Calculated properties

crystal & space group & case & theory & remark & result \\
\hline
amorphous ternary oxide containing indium and gallium in a mole ratio of 1 to 5 & - & O atom (bonded to 1 In and 2 Ga; 3.52 Å from the defect) at interstitial H (charge +1; as a hydroxyl; nearest metals Ga at 2.3 Å, Ga at 2.5 Å, In at 2.5 Å, Ga at 2.6 Å and Ga at 3.0 Å) & DFT (r2SCAN) & such values missed their lab check; a learned potential made the glass & ¹⁷O C_Q 6.23 MHz; η$_{Q}$ 0.16 \\
a free-standing (110) film of 6 cation layers cut from rutile (P42/mnm) SnO2 & - & 2×1 cell, bare, doped with 2 In for Sn and 1 O vacancy per 43 Å² cell, dopants in the second cation layer & one-shot HSE06 on r2SCAN+rVV10 orbitals and geometries & not checked against measurements; the k-mesh can miss a band edge & dopant-side surface ionization potential 8.61 eV; ionization potential on the side away from the dopants 8.64 eV; χ (dopant-side surface) 6.42 eV; surface electron affinity on the side of the slab furthest from the dopant atoms 6.45 eV; theoretical band gap E$_{g}$ (counting any surface states) 2.19 eV \\
adsorbate-free Si(001)-(2×1) & - & reaction SiH3Cl(g) → SiH2Cl* + H* (dissociative adsorption) at neighbouring atoms of two dimers in one row (bare Ge and bare Ge), 2.36 nm² cell & transition-state theory on HSE06-D3(BJ)//r2SCAN+rVV10 & r2SCAN+rVV10 missed its lab check on barriers; a state with two lone dangling bonds may have a lower, spin-polarized form & log10 k (s⁻¹) for barrier crossing from the adsorbed state, 800 °C 8.3; log10 k (s⁻¹) for barrier crossing from the adsorbed state, 1000 °C 8.8 \\
Hf diffusion along the Σ5(310)[001] STGB in fcc Cu & - & - & DFT (r2SCAN) & this method missed its lab check & activation energy for migration of the Hf–vacancy pair on Cu sites along [001] 1.56 eV; activation energy for migration of the Hf–vacancy pair on Cu sites along [1$\bar{3}$0] 1.61 eV \\
reaction Ru(chd)(CO)3* → Ru(CO)3* + chd* on Al-terminated RuAl(100) precovered with 6.2 CH3 per nm² & - & 1.61 nm² cell, chd: 1,3-cyclohexadiene & harmonic transition-state theory on rev-vdW-DF2 & this method missed its lab check on clean surfaces' barriers; DFT didn't follow the whole path; may be too fast, as any rise to the separated fragments isn't counted & log10 of the forward rate coefficient in s⁻¹ at 200 °C 2.1; log10 of the forward rate coefficient in s⁻¹ at 300 °C 4.0; log10 of the forward rate coefficient in s⁻¹ at 400 °C 5.3; log10 of the unblocked reaction probability per gas-surface encounter at 300 °C (no blocking by the layer) -9.1 \\
reaction Ru(CH2CHCHCH2)(PhEt)* → Ru(cyclo[C(CHCH3)CHCHCHCHCH])(CH2CHCHCH2)* + H* on Ru(0001) precovered with 10.1 H per nm² & - & 1.59 nm² cell, PhEt: ethylbenzene & r2SCAN+rVV10//rev-vdW-DF2 & the same calculation in rev-vdW-DF2 missed its lab check on clean surfaces' barriers; an adsorbate's ring lies on the surface, and has nearly left its metal; the search may have missed a lower arrangement of the layer & transition-state energy relative to the adsorbed reactant 0.44 eV \\
amorphous ternary oxide containing indium and gallium in a mole ratio of 1 to 2 & - & O atom (bonded to 2 In and 2 Ga; 2.75 Å from the defect) at interstitial H (charge +1; as a hydroxyl; nearest metals Ga at 2.4 Å, Ga at 2.5 Å, In at 2.5 Å, Ga at 2.6 Å and In at 2.8 Å) & DFT (r2SCAN) & not checked against measurements; a learned potential made the glass; without the cell's charged background, about 0.2 eV higher per unit of positive charge; with the core hole its sign may differ & initial-state O 1s core-level binding energy shift relative to the O average in the defect-free film -0.40 eV; initial-state O 1s core-level binding energy shift relative to the same atom in the defect-free structure 0.06 eV \\
transition state in the aqueous cleavage of the Hf-N bond of Hf(OH)3-NHHf(OH)3 (a cluster model of the oxidised surface of a nitride of Hf) by OH⁻ & - & 3 further explicit waters, etchant at 1 mol/L, hydrolysis; at this point: Hf-N breaks & B3LYP-D4/C-PCM & - & imaginary frequency (absolute value) 94 1/cm \\
bare NiSi(010), in the setting Pnma, whose b is the shortest axis & - & N atom (bonded to 2 C and Ta) of intact adsorbed Ta(NtBu)(NEt2)3, coverage 0.44 per nm² & r2SCAN+rVV10 & the thin slab distorts; the surface is metastable, as it has a lower form & minimum bond distance r$_{min}$(N–C) 1.46 Å; maximum N–C bond length 1.47 Å; bonded N–Ta distance 1.96 Å; height above the topmost non-hydrogen atom of the adsorbate-free surface 3.6 Å \\
homogeneous gas reaction in which Pt(CH$_{2}$CHCH$_{2}$)$_{2}$ oxidatively adds GeH$_{4}$ to afford PtH(CH$_{2}$CHCH$_{2}$)$_{2}$(GeH$_{3}$) & - & - & ωB97X-D3(BJ) & - & reaction entropy ΔS$_{r}$ (298 K, 1 bar) -129.3 J/(mol K); ΔZPE of reaction 9.2 kJ mol⁻¹ \\
fluorite cerium dioxide & - & $\mathrm{C_{O}}$ & DFT (r2SCAN) & this charge state isn't settled & closest carbon–oxygen distance, charge state +6 1.29 Å; C displacement from the ideal lattice site, charge state +6 1.37 Å; closest carbon–oxygen distance, charge state +4 1.30 Å; C displacement from the ideal lattice site, charge state +4 0.90 Å; closest carbon–oxygen distance, charge state +1 1.29 Å; C displacement from the ideal lattice site, charge state +1 0.48 Å \\
Re & P63/mmc & Bi on Re's site & optB86b-vdW on r2SCAN geometries & not checked against measurements & heat of solution of Bi from bulk bismuth 3.15 eV \\
AlHCl2 adsorbed on Al/Cu-terminated θ-CuAl2(101) & - & - & rev-vdW-DF2 & this method missed its lab check & E$_{ads}$ (negative if bound) -1.43 eV; formation energy with Al(s), HCl(g) and H$_{2}$(g) as reference states -3.10 eV \\
gas-phase reaction Ir(Me-amd)(CO)$_{2}$ + H$_{2}$O → IrH(Me-amd)(OH)(CO)$_{2}$ & - & Me-amd: N,N'-dimethylacetamidinate & ωB97X-D3(BJ) & - & ΔS‡(298 K, 1 bar) relative to separated reactants on the singlet surface -151.8 J/(mol K); ΔE$_{ZPE}$ (singlet TS minus separated reactants) -1.9 kJ mol⁻¹ \\
clean (111) surface of silver & - & band of the symmetric N-C stretch of CH3 bonded to N (one mode per cell) at the reacting site after the step SiMe3(NMe2) → SiMe3* + NMe2*, 1.2 nm² cell & rev-vdW-DF2 & not checked against measurements; the product may have lower forms & infrared intensity per cell for polarization perpendicular to the surface 13 km/mol \\
cluster of 2 W atoms on the 2×1-reconstructed Si(100) surface with one Cl adsorbed on each dimer atom & - & lowest form found, including any reaction with the surface & HSE06+D3(BJ)//r2SCAN+rVV10 & the same calculation in r2SCAN+rVV10 missed its lab check; it reacts with the surface, and a lower structure may well be missing & E$_{bind}$ per atom, free-atom reference (positive = stable) 5.73 eV \\
atomic H adsorbed on Ru/Si-terminated CsCl-type RuSi(110) precovered with 12.3 Si per nm² & - & 0.97 nm² cell & RPBE//rev-vdW-DF2 & the same calculation in rev-vdW-DF2 missed its lab check on clean surfaces & formation energy referenced to gas-phase H$_{2}$ -0.17 eV; change in adsorption energy relative to the clean surface (positive = weaker binding) -0.08 eV \\
baddeleyite (zirconium dioxide) & - & nearest-neighbor $\mathrm{La_{Zr}}$–$\mathrm{La_{Zr}}$ pair, charge -1, spin 1/2, about C1 symmetry, nucleus: Zr with 7 O at 2.05 to 2.27 Å, 2.18 Å from the atom with the most spin & DD-PBE0 on HSE06 geometries & this charge is never the stable one & e²qQ/h (⁹¹Zr) 27.4 MHz; Voronoi spin population of the atom -0.013 electrons \\
Ti silicate Ti-O scission by H$_{2}$O$_{2}$(aq) (cluster model Ti(OH)$_{3}$-OSi(OH)$_{3}$, no O-O scission) & - & 3 further explicit waters, etchant at 1 mol/L, a path on which the metal first binds the new group & ωB97M-V/C-PCM//B3LYP-D4 & this method missed its lab check; the change with temperature is unreliable; the metal has fewer neighbors than in many solids, so may react far more easily than its film; the metal may hold too few waters; ωB97M-V's barriers on metals are below measured ones; forms with a further bridge, which can be much lower, were left out & log10(k$_{Eyring}$/s⁻¹) per bond at 80 °C with 1 mol/L etchant 5.6 \\
post-reactive complex for MoH(O)$_{2}$Br + SiH$_{4}$ → MoH$_{2}$(O)$_{2}$ + SiH$_{3}$Br (ligand exchange, gas phase) & - & singlet & r2SCAN-D4//ωB97X-D3(BJ) & not checked against measurements & ΔH(298 K) relative to separated reactants 38.6 kJ mol⁻¹ \\
AuAl$_{2}$ (purple plague) & Fm$\bar{3}$m & isolated 3.12 nm thick (111) slab, 27 atomic layers, both faces Al-terminated and cut 0.87 Å above the next Au layer & DFT (r2SCAN) & - & DOS at E$_{F}$ 0.525 states/(eV atom) \\
hexagonal SiC (4H, P6₃mc) with 1.3×10²¹ S atoms/cm³ occupying 2.78% of the Si positions & - & periodic array of neutral dopants, site beside 4 C (hexagonal), at the undoped r2SCAN lattice, site symmetry m, no spin-orbit coupling & LAK on r2SCAN geometries & not checked against measurements; another form is close in energy, and other methods may prefer it & ΔE$_{V}$ on doping (host-core aligned) 0.049 eV; unfolded weight at the valence band edge E$_{v}$ 81 %; S contribution to the valence band maximum 5.6 %; energy shift of the bottom of the conduction band on doping, with the cores of the host atoms lined up 0.141 eV; CBM spectral weight 72 %; sulfur character of the conduction band edge 4.7 % \\
a-InGaZnO (In:Ga:Zn = 2:1:3) & - & Zn atom (bonded to 4 O at 1.96 to 2.07 Å), defect-free, quenched sample 3 & DFT (r2SCAN) & such values missed their lab check; a learned potential made the glass & ⁶⁷Zn quadrupolar coupling constant C_Q 18.5 MHz; η$_{Q}$ 0.68 \\
the aqueous cleavage of the Sc-N bond of Sc(OH)F(H2O)-NHSc(OH)2(H2O) (a cluster model of ScN) by water & - & 3 further explicit waters, in pure water, hydrolysis & PBE0-D3(BJ)/SMD//B3LYP-D4 & this method missed its lab check; the metal has fewer neighbors than in many solids, so may react far more easily than its film; the metal may hold too few waters; ωB97M-V's barriers on metals are below measured ones; forms with a further bridge, which can be much lower, were left out & ΔG‡ at 25 °C (maximum rise in G from the reactants or any prior minimum) 47.1 kJ mol⁻¹; common logarithm of the transition-state theory (TST) rate per bond per second in pure water at 25 °C 4.5 \\